DFT results

Crystal  System  Theory  Remark  Segregation energy relative to a substitutional site in bulk Mo (negative = favorable segregation) [eV]
Ag at the bcc Mo Σ9 (221)[1-10] symmetric tilt GB  substitutional at a Mo site 0.8 Å from the GB plane, one solute per 0.89 nm²  r2SCAN meta-GGA  this method missed its lab check  -1.13